Computed values

Q: What does r²SCAN give for Sr2AgAuP2 (space group Pmma)?
A: The formation energy per atom is -0.97 eV per atom.

Task: estimate the r2SCANh result for TiZrCa2O6 (space group R3).
Answer: formation energy per atom -3.50 eV per atom

Q: What does r²SCAN give for Nb2Ti5B12 (space group Immm)?
A: The formation energy per atom is -1.05 eV per atom.

Q: What does r²SCAN give for FeTi5Sb2 (space group I4/mcm)?
A: The formation energy per atom is -0.44 eV per atom.

Task: estimate the PBE result for Be6Er2O9 (space group C2).
Answer: formation energy per atom -2.81 eV per atom

Q: What does r2SCAN+U give for RuCrSr2O6 (space group I4/m)?
A: The formation energy per atom is -2.47 eV per atom.

Q: What does r2SCAN+U give for LaBiNi2O6 (space group Pmc21)?
A: The formation energy per atom is -1.80 eV per atom.

Task: estimate the r²SCAN result for TlInMo2O8 (space group P-3m1).
Answer: formation energy per atom -1.95 eV per atom